K2NaGaO3 (Cmme) was studied in DFT-r2SCAN, where its formation energy equals -1.80 eV per atom.